fragmentation of gas-phase Ge(SiCl<sub>3</sub>)Cl<sub>3</sub>⁺ to SiCl<sub>3</sub>⁺ and neutral GeCl<sub>3</sub> | ωB97M-V//ωB97X-D3(BJ) (remark: not checked against measurements) | dissociation energy (T = 0 K) 0.72 eV
reaction CoCl<sub>2</sub>Br⁺(g, rearranged) → CoClBr(g) + Cl⁺(g) | ωB97M-V//ωB97X-D3(BJ) (remark: not checked against measurements) | dissociation energy (T = 0 K) 4.56 eV
gas-phase dissociation HfCp2Me⁺ → HfCpMe + Cp⁺ | ωB97M-V//ωB97X-D3(BJ) (remark: not checked against measurements; spin-contaminated) | dissociation energy (T = 0 K) 7.44 eV
the gas-phase dissociation HfCl(NH2)3⁻ → HfCl(NH2)2 + NH2⁻ | ωB97M-V//ωB97X-D3(BJ) (remark: not checked against measurements; the ion is at best metastable; a dipole-bound anion wouldn't show in this basis) | dissociation energy (T = 0 K) 3.61 eV